First-principles data

| formula | symmetry | system | functional | remark | result |
|---|---|---|---|---|---|
| WC-type niobium(III) nitride | - | -4.5% equibiaxial strain in (0001) | r²SCAN | - | near-Fermi-level density of states (DOS, window half-width ≈ 0.2 eV) 0.071 states/eV per atom; strain energy 117.0 meV per atom; ⟨σ∥⟩ (tension positive) -40.94 GPa |
| CrMoN2 | P-3m1 | - | PBEsol | - | near-Fermi-level density of states (DOS, window half-width ≈ 0.2 eV) 0.646 states/eV per atom; average band velocity magnitude at EF 4.538 10⁵ m/s |
| GdYO2 | R3m | - | PBE | doubtful | near-Fermi-level density of states (DOS, window half-width ≈ 0.2 eV) 0.779 states/eV per atom; spin polarization around the Fermi energy 6.14 % |
| Bi3GaBr3 | Pm-3m | - | PBE+D3(BJ) | - | near-Fermi-level density of states (DOS, window half-width ≈ 0.2 eV) 0.448 states/eV per atom |